{"compound": "UCu2Si2", "space_group": "I4/mmm, tetragonal", "system": "(100) surface plane, thickness t = 3.9 Å", "method": "LDA", "magnetic moment [μB/atom]": 0.55}
{"compound": "Ni5AuInCo", "space_group": "Immm, orthorhombic", "method": "BEEF-vdW", "magnetic moment [μB/atom]": 0.45}
{"compound": "GdCuOSe", "space_group": "P4/nmm, tetragonal", "system": "(100) surface plane, thickness t = 7.8 Å", "method": "HSE06", "magnetic moment [μB/atom]": 1.75}
{"compound": "MnAsSe4", "space_group": "C2/m, monoclinic", "system": "two-dimensional (2D) nanosheet, 2-layer-thick film", "method": "rVV10", "magnetic moment [μB/atom]": 0.38}
{"compound": "MnRhCoSi", "space_group": "F-43m", "method": "r²SCAN", "magnetic moment [μB/atom]": 1.25}
{"compound": "FePt4Pd4", "space_group": "I4/mmm, tetragonal", "system": "(110) surface plane, thickness t = 17.4 Å", "method": "HSE06", "magnetic moment [μB/atom]": 0.78}
{"compound": "MnFePdNi", "space_group": "P3m1", "system": "(11-20) surface, 5.1 Å film", "method": "HSE06", "magnetic moment [μB/atom]": 2.00}
{"compound": "NpSeO5", "space_group": "P2_1/m, monoclinic", "system": "two-dimensional (2D) nanosheet, 2-layer-thick film", "method": "HSE06+D3(BJ)", "magnetic moment [μB/atom]": 0.14}
{"compound": "NpAs", "space_group": "Fm-3m", "system": "(001) surface, 8.6 Å film", "method": "PBEsol", "magnetic moment [μB/atom]": 1.93}
{"compound": "MnAuAg", "space_group": "I4mm, tetragonal", "system": "(100) surface plane, thickness t = 5.0 Å", "method": "r²SCAN", "magnetic moment [μB/atom]": 1.55}
{"compound": "IrCo2Pt", "space_group": "P4/nmm", "system": "(100) surface, 5.6 Å film", "method": "PBEsol", "magnetic moment [μB/atom]": 1.05}
{"compound": "GdF3", "space_group": "Pnma", "system": "(100) surface, 9.8 Å film", "method": "N12", "magnetic moment [μB/atom]": 1.75}